First-principles data

tetragonal Ca2CrO2Cl2 in I4/mmm, No. 139 / DFT (PBEsol) (remark: not the ground state; doubtful) / largest atomic spin magnetic moment 3.389 μ_B